DFT results

At the optB86b-vdW on r2SCAN geometries level, Ni solute in Ti (P6$_{3}$/mmc) (remark: the same calculation in r2SCAN missed its lab check) shows an equilibrium E$_{a}$ for interstitial diffusion, from the ground-state site of 1.38 eV. At the r²SCAN level, 4H-SiC (space group P6₃mc) in which Zn replaces 6.25% of the Si atoms (3.0×10²¹ cm⁻³) (neutral dopant in a periodic supercell, hexagonal site with 4 C neighbors, undoped r2SCAN lattice parameters, 3m site symmetry, without SOC) (remark: not checked against measurements; another form is close in energy, and other methods may prefer it; its carriers are neither clearly free nor bound) shows a shift upon doping of the lowest component of the split minority-spin CBM of 0.056 eV, a spectral weight of the lowest minority-spin CBM-derived level of 23 %, a doping-induced shift of the second-lowest level of the split conduction band edge (minority spin) of 0.178 eV, a spectral weight of the 2nd-lowest sublevel of the split CB edge for minority spin of 33 %, a minority-spin shift of the third-lowest conduction-band-edge sublevel upon doping of 0.507 eV and a third-lowest split CB-edge level spectral weight, minority spin of 28 %. According to B3LYP-D4/C-PCM, the Ge-Ge bond scission of the Ge model cluster Ge(GeH$_{3}$)$_{3}$-GeH$_{3}$ by H$_{3}$O⁺-mediated acid hydrolysis in water (direct reaction in 1 M etchant without forming an adduct, 3 extra explicit solvent waters) (remark: this method missed its lab check; ωB97M-V's barriers for Ge and SiGe are far above those from measured etch rates) has a free-energy increase ΔG at 25 °C between the two states identified by ωB97M-V as setting the barrier of 194.7 kJ mol⁻¹. At the LAK on r2SCAN geometries level, As-substituted InGaZnO$_{4}$ (R3m, 11.1% of the In sublattice, 1.4×10²¹ cm⁻³) (layered Ga/Zn ordering, periodically repeated neutral impurities of C$_{s}$ symmetry, r2SCAN lattice of the pure host crystal, spin-orbit coupling not included) (remark: not checked against measurements; another form is close in energy, and other methods may prefer it) shows a theoretical center of gravity of the in-gap impurity band relative to the valence-band maximum of 0.88 eV, a theoretical offset from the valence band maximum to the bottom of the in-gap dopant band of 0.64 eV, a theoretical E$_{top}$ − E$_{VBM}$ for the impurity band in the gap of 0.93 eV, an occupancy of the in-gap impurity band of 100 %, a fraction of the in-gap impurity band localized on As of 24 % and a percentage of the dopant-induced band in the gap residing on the atoms next to arsenic of 60 %.